crystal; symmetry; theory; result
Cr₂Mn₃Al; P4/mmm, tetragonal; GGA-PBEsol; "C33 422.5 GPa; C44 126.9 GPa; Hill-averaged Poisson ratio 0.269; longitudinal wave velocity of the polycrystalline aggregate 7.684 km/s; transverse wave speed c_T in a polycrystalline solid 4.320 km/s; elastic-constant Debye temperature T_D 641.8 K"
BaSrZn2Si2; P-3m1; GGA-PBEsol; "C33 73.33 GPa; C44 35.33 GPa; Hill-averaged Poisson ratio 0.215; longitudinal wave velocity of the polycrystalline aggregate 4.675 km/s; transverse wave speed c_T in a polycrystalline solid 2.816 km/s; elastic-constant Debye temperature T_D 319.5 K"
ScHf3N2S2; P3m1; GGA-PBEsol; "C33 319.9 GPa; C44 145.2 GPa; Hill-averaged Poisson ratio 0.251; longitudinal wave velocity of the polycrystalline aggregate 5.783 km/s; transverse wave speed c_T in a polycrystalline solid 3.337 km/s; elastic-constant Debye temperature T_D 458.1 K"
Sc₄PdNi₂Cu; R-3m, rhombohedral; HSE06; "C33 170.4 GPa; C44 51.58 GPa; Hill-averaged Poisson ratio 0.308; longitudinal wave velocity of the polycrystalline aggregate 5.434 km/s; transverse wave speed c_T in a polycrystalline solid 2.865 km/s; elastic-constant Debye temperature T_D 373.2 K"
ScTiO; P4/nmm, tetragonal; GGA-PBEsol; "C33 230.7 GPa; C44 102.5 GPa; ħω_p (directional average) 3.857 eV; ħω_p,ab 4.096 eV; Drude plasma energy ħω_p along the c axis 3.327 eV; orientation-averaged ρλ product 12.22 10⁻¹⁶ Ω m²"
Ta₄AlSi; I422, tetragonal; GGA-PBEsol; "C33 368.7 GPa; C44 146.7 GPa; ħω_p (directional average) 3.949 eV; ħω_p,ab 3.245 eV; Drude plasma energy ħω_p along the c axis 5.072 eV; orientation-averaged ρλ product 13.01 10⁻¹⁶ Ω m²"
Ag₂CaSnCl₆; R3, rhombohedral; GGA-PBEsol; "C33 43.60 GPa; C44 8.03 GPa; Hill-averaged Poisson ratio 0.423; longitudinal wave velocity of the polycrystalline aggregate 3.502 km/s; transverse wave speed c_T in a polycrystalline solid 1.276 km/s; elastic-constant Debye temperature T_D 146.6 K"
Cs₂ScLuS₄; P-3m1, trigonal; GGA-PBEsol; "C33 104.5 GPa; C44 28.53 GPa; Hill-averaged Poisson ratio 0.247; longitudinal wave velocity of the polycrystalline aggregate 4.232 km/s; transverse wave speed c_T in a polycrystalline solid 2.453 km/s; elastic-constant Debye temperature T_D 274.5 K"
TaWNb₂S₈; P3m1, trigonal; rVV10; "C33 58.30 GPa; C44 6.55 GPa; Hill-averaged Poisson ratio 0.301"
LaIrGe2Sn; I4mm; HSE06; "C33 174.3 GPa; C44 34.82 GPa; Hill-averaged Poisson ratio 0.311; longitudinal wave velocity of the polycrystalline aggregate 4.299 km/s; transverse wave speed c_T in a polycrystalline solid 2.252 km/s; elastic-constant Debye temperature T_D 269.5 K"
LaYO₃; R-3, rhombohedral; r²SCAN; "C33 141.0 GPa; C44 48.46 GPa; Hill-averaged Poisson ratio 0.327; longitudinal wave velocity of the polycrystalline aggregate 5.792 km/s; transverse wave speed c_T in a polycrystalline solid 2.937 km/s; elastic-constant Debye temperature T_D 388.8 K"
ilmenite-type CaPbO₃; R-3, rhombohedral; LDA; "C33 156.2 GPa; C44 53.12 GPa; Hill-averaged Poisson ratio 0.313; longitudinal wave velocity of the polycrystalline aggregate 5.207 km/s; transverse wave speed c_T in a polycrystalline solid 2.719 km/s; elastic-constant Debye temperature T_D 377.8 K"